crystal	symmetry	theory	bulk modulus B [GPa]
Zr3C2N	Immm, no. 71	DFT-r2SCAN	243
beta-AgBiSe2	-	r²SCAN+rVV10	66